First-principles data

LaB₆ (space group #221) / LDA / lowest optical phonon at the zone centre (negative if imaginary) 189.1 cm⁻¹
Ga₃As₂N, free-standing 2D crystal / LDA / electron affinity 4.61 eV
YIn2N3 (space group P-3m1) / HSE06 / calculated smallest direct gap 1.755 eV
Si3P4 (space group P63/m) / MACE-MPA-0+D3(BJ) (machine-learned potential) / volume 20.5 Å³ per atom
GaAl₃P₂As₂ (space group #25) / GFN1-xTB (tight binding) / volume 21.8 Å³ per atom
PbI₂, free-standing 2D crystal / PBE / mean in-plane Young's modulus of the sheet 13.17 N/m
ScTaO₄ (space group #115) / PBE (remark: doubtful: it includes the strain energy of another functional's geometry) / energy of formation -3.02 eV per atom
Ru₂PtNi (space group #123), -2.4% uniaxial strain along [100] / PBEsol / lattice constant c 3.863 Å / density 14.55 g/cm³ / mean distance to the nearest neighbour 2.596 Å / shortest distance from Pt to its first shell of neighbours 2.596 Å / longest distance from Pt to its first shell of neighbours 2.683 Å / mean transverse strain 0.855 %
W3Ru (space group P2/m), +2.4% shear strain between [010] and [100] / r2SCAN / mean distance to the nearest neighbour 2.683 Å / shortest distance from Ru to its first shell of neighbours 2.705 Å / longest distance from Ru to its first shell of neighbours 2.746 Å
Cs₂LiSbI₆ (space group #225), +1.5% biaxial strain in the (001) plane / HSE06@PBE / calculated smallest direct gap 2.873 eV
In₄Ga₃P₆As (space group #8), +2.25% shear strain between [010] and [100] / PBEsol / energy relative to the unstrained cell 1.783 meV/atom / shear stress 1.087 GPa
ordered Hf₀.₂₅Ti₀.₇₅O₂ (space group #8), at 5 GPa / GFN1-xTB (tight binding) (remark: doubtful) / hole mass (harmonic mean over directions) 2.894 m_e